Computed values

When a (110) film of InN (thickness ~8 Å, Sc replacing the outermost In atoms) is calculated with PBEsol (remark: doubtful), the E_vac − E_F is 3.32 eV.